First-principles data

thallium silver uranium selenide (Tl$_2$AgU$_2$Se$_6$) in C2/m, No. 12 by r²SCAN+rVV10 -> magnetic moment per atom 0.00 μ_B/atom